Computed values

At the r2SCAN+rVV10 level, bismutohauchecornite (Bi₂Ni₉S₈) shows a density of 7.07 g/cm³, an energy above competing phases of 21 meV/atom, a cohesive energy of 4.31 eV/atom and a states at Fermi level of 0.35 per eV per atom.